DFT results

With r2SCAN+rVV10, we obtain for Hf6Ga3Ge6SiTe2 in I-4m2 a ΔE_f of -0.60 eV atom⁻¹.

Calculations on Zr6AlC4 in Cmcm with r²SCAN yield a ΔE_f of -0.86 eV atom⁻¹.

Calculations on skutterudite FeAs3 with r²SCAN yield a K_0 of 105 GPa.

With HSE, we obtain for sodium aluminum dioxide in Cm a calculated energy gap of 4.53 eV.